Computed values

Y2BeO4 (yttrium beryllium oxide) (space group Pnma, no. 62) by r2SCAN meta-GGA -> bulk modulus 118 GPa
chalcopyrite CdGeAs2, temperature: 300 by r2SCAN meta-GGA -> lattice thermal conductivity in its best direction at 300 K by the Boltzmann equation in r2SCAN 7.36 W/(m K), mean lattice thermal conductivity with one isotope of each element at 300 K by the Boltzmann equation in r2SCAN 7.38 W/(m K), share of the heat-carrying phonons' scattering that is by four-phonon collisions in r2SCAN at 300 K 13 %, free path beyond which half of the heat is carried at 300 K by the Boltzmann equation in r2SCAN 244.8 nm, lattice thermal conductivity along a at 300 K by the Boltzmann equation in r2SCAN 7.27 W/(m K), lattice thermal conductivity along b at 300 K by the Boltzmann equation in r2SCAN 7.27 W/(m K) [experiment: thermal conductivity 4.18 W/(m K) (single crystal, in the basal plane)]
Au4Cd3Zn intermetallic (space group P4/mmm, no. 123) by r2SCAN meta-GGA -> root-mean-square Fermi velocity 14.23 10⁵ m/s, plasma frequency along a 8.65 eV, plasma frequency along b 8.65 eV, plasma frequency along c 7.72 eV
Cu2Si2As3P (space group Cmm2) by r2SCAN meta-GGA -> energy of formation -0.11 eV per atom
Cs4TlZr7Ti4Nb7O42 (space group P1) by r2SCANh -> electronic permittivity 3.50, lowest optical vibration at Γ 23 cm⁻¹, highest vibration at Γ, with the longitudinal shift 974 cm⁻¹
MgNiO2 (magnesium nickel oxide) (space group I41/amd, no. 141) by r2SCAN+U -> density 5.19 g/cm³, energy above competing phases -1 meV/atom
BaNbO3 (barium niobium oxide) (space group P23, no. 195) by r2SCAN meta-GGA -> width of the hyperbolic range of photon energy 0.00 eV, chroma C* 14, lightness L* 45, redness a* -1, yellowness b* -14, least plasma energy over polarisations 0.36 eV
Ba2InUS6 (barium indium uranium sulfide) (space group P21/c, no. 14) by HSE06 hybrid DFT -> computed least direct gap 2.23 eV
Ca2PbZr3O9 (space group Pnma) by r2SCAN meta-GGA -> energy of formation -3.29 eV per atom
Mo3Fe2CuN (space group Fd-3m) by r2SCAN meta-GGA -> volume 12.4 Å³ per atom
SnGe2O6 (space group P321, no. 150), (30-32) slab by r2SCAN meta-GGA -> surface energy 1.57 J/m²
CdSb2O4 (space group P42/mbc), (110) surface by r2SCAN meta-GGA -> surface energy 0.29 J/m²
Sn3Ge (tin germanide) (space group P-4m2, no. 115) by r2SCAN meta-GGA -> density 5.55 g/cm³, energy above competing phases 38 meV/atom, states at Fermi level 0.04 per eV per atom
Pb5SeS4 (space group I4/m) by HSE06 hybrid DFT -> computed least direct gap 0.85 eV
LiB (space group R-3m) by r2SCAN+D4 -> shear modulus 39 GPa, Young's modulus 87 GPa
Mn5TiO12 (manganese titanium oxide) (space group Cmmm, no. 65) by HSE06 hybrid DFT -> energy of formation -1.88 eV per atom
NpB4 (neptunium boride) (space group P4/mbm, no. 127), wavelength: 350, thickness: 10 by r2SCAN meta-GGA -> yellowness b* 4, chroma C* 4, share of sunlight that a flat surface absorbs 52 %, transmittance of daylight through a film 10 nm thick 32 %, width of the hyperbolic range of photon energy 0.00 eV, contrast of the reflectance between polarisations at 350 nm 2 points
GaAlN2 (gallium aluminum nitride) (space group Pmc21, no. 26), wavelength: 193, thickness: 2000, diameter: 80, bias: 5, gap: HSE06, bands: semilocal by a photodiode's simulation (drift-diffusion, with HSE06's gap and AMSET on r2SCAN's bands) -> photodiode bandwidth 14.08 GHz, quantum efficiency at 193 nm 100 %, bandwidth-efficiency product 14.08 GHz, saturation current density 1514.2 A/cm²
Na6LaBi3 intermetallic (space group R-3m, no. 166) by HSE06 hybrid DFT -> energy of formation -0.58 eV per atom
Ca6MgPd2 (space group Immm) by r2SCAN meta-GGA -> volume 30.6 Å³ per atom
HfBeGa2 (space group P4/mmm), (100) surface by GGA-PBEsol -> surface energy 1.67 J/m²
ScAg3 intermetallic (space group I4/mmm, no. 139), (001) slab by r2SCAN meta-GGA -> surface energy 1.33 J/m²
MgAl3 intermetallic (space group P4/mmm, no. 123), (001) slab by r2SCAN meta-GGA -> surface energy 0.98 J/m²
Ca2Pd2Sn (space group C2/c), (010) surface by r2SCAN meta-GGA -> surface energy 0.91 J/m²